Simulation summary

compound & symmetry & functional & remark & alloy formation enthalpy from the P42/mmc parent compounds PtS and PtTe [meV atom⁻¹] \\
\hline
Pt$_4$STe$_3$ & I$\bar{4}$2m, No. 121 & PBEsol & doubtful: the cell and its end members may not have kept one structure & 67.30 \\